Computed values

Ca3O2(OH)2 (P63mc)
functional: HSE
computed least direct gap: 5.83 eV